Calculated properties

CuNaTe [P$\bar{6}$m2], element: Na by r²SCAN+rVV10, harmonic → single-axis r.m.s. atomic displacement √⟨u²⟩ of Na at T = 298 K (r2SCAN with van der Waals correction) 0.171 angstrom